| Compound | Method | Remark | 0 K thermochemical limit for the reaction [eV] |
|---|---|---|---|
| gas-phase dissociative electron attachment e⁻ + CrO2H(OiPr) → CrO2(OiPr)⁻ + H | B2GP-PLYP-D3(BJ)//ωB97X-D3(BJ) | not checked against measurements; the double hybrid and the other functionals disagree | 1.11 |
| gas-phase reaction e + Al(SiH3)Cl2 → Al(SiH3)Cl + Cl⁺ + 2e | B2GP-PLYP-D3(BJ)//ωB97X-D3(BJ) | not checked against measurements | 17.82 |